First-principles data

Calculations on the (10-11) surface of LaCu2 (space group P6/mmm, no. 191) (d_slab = 10.5 Å) with AM05 (remark: doubtful: it includes the strain energy of another functional's geometry) yield a surface energy of 1.11 J/m².
With LAK, we obtain for a neutral cobalt-on-manganese antisite defect in TiCo2Mn (space group Fm-3m, no. 225) (supercell of 32 atoms) (remark: doubtful) a density of states within about 0.4 eV of the Fermi level of 0.344 states/eV per atom, a spin polarisation near the Fermi level of 65.55 %, a net spin moment of the cell of 37.89 μB and a largest spin moment on one atom of 3.287 μB.
Calculations on a neutral rhodium vacancy (9-fold site) in Rh2Al5 (space group P6_3/mmc, no. 194) (supercell of 28 atoms) with revPBE yield a density of states within about 0.4 eV of the Fermi level of 0.220 states/eV per atom.
With TPSS, we obtain for a neutral oxygen vacancy (next to 2 Mg and 4 Zn) in ordered Mg0.25Zn0.75O (space group Pm-3m, no. 221) (32-atom simulation cell, with respect to the elemental phases) (remark: doubtful: it includes the strain energy of another functional's geometry) a defect formation energy of 4.76 eV.
With HSEsol, we obtain for P substituting for S in a sheet of Ge2SSe (under -1.2% of biaxial strain in its plane, 12.5% P) a calculated widest gap near the Fermi level of 1.058 eV, a calculated gap between filled and empty levels of 0.000 eV, a net spin moment of the cell of 1 μB and a largest spin moment on one atom of 0.109 μB.
With GGA-PBE, we obtain for HfSnSe4 (space group Pc, no. 7) a volume of 24.6 Å³ per atom.
With GGA-PBEsol, we obtain for a neutral silver vacancy in Ag2CeYSe4 (space group C2/m, no. 12) (supercell of 32 atoms) a net spin moment of the cell of 3 μB and a largest spin moment on one atom of 0.782 μB.
Calculations on a gallium dopant on an aluminum site (6-fold site) in θ-Al2O3 (sublattice concentration 1/12) with SevenNet-l3i5+D3(BJ) (machine-learned potential) yield a substitution energy of 3.07 eV.
With r²SCAN, we obtain for a lead dopant on a zirconium site in ordered Hf0.5Zr0.5N (space group P-1, no. 2) (sublattice concentration 1/8) a density of states within about 0.4 eV of the Fermi level of 0.277 states/eV per atom.
Calculations on the (110) surface of ordered Mg0.5Zn0.5O (space group P4/mmm, no. 123) (d_slab = 4.3 Å) with PBE0@PBE (remark: doubtful: the step to a band edge, which was taken from another method's bands, may not hold here) yield a calculated band gap of 3.57 eV. Experiment gives Mg0.5Zn0.5O (alloy) a band gap of 4.5 eV (film, metastable solid solution).
Calculations on cubic GaP with GGA-PBEsol yield a shear modulus (Hill average) of 53.17 GPa, a Young's modulus (Hill average) of 132.1 GPa, an elastic constant C11 of 134.9 GPa, an elastic constant C12 of 60.63 GPa, an elastic constant C44 of 67.63 GPa and a Poisson's ratio (Hill average) of 0.242. In experiments on GaP (F-43m), the shear modulus is 56.5 GPa, the Young's modulus is 140 GPa, the C11 is 140.5 GPa (zinc blende, 300 K), the C12 is 62.53 GPa (single crystal, 300 K), the C44 is 71.43 GPa and the Poisson's ratio is 0.31 (single crystal).
Calculations on YScAl4N6 (space group Pm, no. 6) with PET-MAD-S 1.6+D3(BJ) (machine-learned potential) yield a bulk modulus of 124 GPa.
With GGA-PBEsol, we obtain for the (11-20) surface of KScSTe (space group R3m, no. 160) (d_slab = 8.1 Å) a calculated smallest direct gap of 1.575 eV.
Calculations on the (001) surface of B31 NiSi (d_slab = 8.3 Å) with r²SCAN (remark: doubtful: it includes the strain energy of another functional's geometry) yield a surface energy of 2.05 J/m².
With r²SCAN+D3(BJ), we obtain for C14 HfAl2 (space group P63/mmc) a density of states within about 0.4 eV of the Fermi level of 0.309 states/eV per atom.
Calculations on ZrSnS2Se2 (space group P2/m, no. 10) with PBE+D3(BJ) yield a density of states within about 0.2 eV of the Fermi level of 0.193 states/eV per atom.
With r²SCAN+rVV10, we obtain for a (0001) film of Ag2In3 (thickness of about 12 Å, with substitution of the outermost In by Sb) (remark: doubtful) a density of states within about 0.2 eV of the Fermi level of 0.416 states/eV per atom.
With GGA-PBE, we obtain for a mercury dopant on an aluminum site (next to 3 Ag, 6 Al and 3 Cu) in AgCu2Al2 (space group R3m, no. 160) (sublattice concentration 1/14) a substitution energy of 0.75 eV.
With r²SCAN, we obtain for a cadmium dopant on an antimony site in rhombohedral Sb2Te3 (space group R-3m, no. 166) (sublattice concentration 1/14) (remark: doubtful: it includes the strain energy of another functional's geometry) a substitution energy of -0.40 eV.
Calculations on a sheet of WSeTe (space group P-3m1, no. 164) (thickness 1 layer) with HSE06@PBE yield a calculated smallest direct gap of 2.097 eV.
With HSE, we obtain for a neutral Al vacancy (site 2 of 2) in Ga2AlP3 (space group P3m1) (48-atom cell) (remark: doubtful: the moment doesn't fit the electron count, so bands are partly filled on this k-mesh) a calculated widest gap near the Fermi level of 1.112 eV, a calculated gap between filled and empty levels of 0.000 eV, a net spin moment of the cell of 1.5 μB and a largest spin moment on one atom of 0.278 μB.
Calculations on Ti2CoAl3 (space group Pmm2, no. 25) with PET-OMat-S (machine-learned potential) yield an energy of formation of -0.39 eV per atom.
With HSEsol, we obtain for a sheet of ordered W0.5Mo0.5TeS an electron affinity of 3.63 eV.
With GGA-PBEsol, we obtain for Nb2CN (space group P-3m1, no. 164) a density of states within about 0.2 eV of the Fermi level of 0.425 states/eV per atom and a mean Fermi velocity of 4.573 10⁵ m/s.
Calculations on Rb2CaZnBr6 (space group Fm-3m) with GGA-PBE (remark: doubtful) yield a hole mass (harmonic mean over directions) of 1.254 m_e.
With Stillinger-Weber (force field), we obtain for Zn3CdTeSe2S (space group Cm) a bulk modulus of 69 GPa.
With GGA-PBE, we obtain for a ruthenium dopant on a cobalt site in CoCuAl2 (space group P4/mmm, no. 123) (12.5% Ru-doped) a lattice constant a of 2.912 Å, a lattice constant c of 5.959 Å, a mean distance from the doped site to its 8 nearest neighbours of 2.527 Å and a change in volume per atom of 1.033 %.
Calculations on a neutral silver vacancy in Cs2RbAgF6 (space group Fm-3m, no. 225) (supercell of 40 atoms) with r²SCAN (remark: doubtful: the average over energy may be far from the value at the Fermi level itself, and can even change the other way) yield a density of states within about 0.4 eV of the Fermi level of 0.646 states/eV per atom.
Calculations on Sr2GaTaO6 (space group I4/m, no. 87) with GGA-PBEsol yield a calculated band gap of 4.09 eV.
Calculations on VGeSn (space group Fdd2, no. 43) with rVV10 yield a density of states within about 0.2 eV of the Fermi level of 0.677 states/eV per atom, a spin polarisation near the Fermi level of 30.65 % and a largest spin moment on one atom of 0.633 μB.
With GGA-PBE, we obtain for the (11-20) surface of AlBAs2 (space group R3m, no. 160) (d_slab = 9.2 Å) a surface energy of 0.52 J/m².
Calculations on a neutral Si vacancy (site 4 of 4) in Ge2Si (space group P3m1) (48-atom cell, Ge-rich) with GGA-PBEsol (remark: doubtful) yield a defect formation energy of 2.04 eV.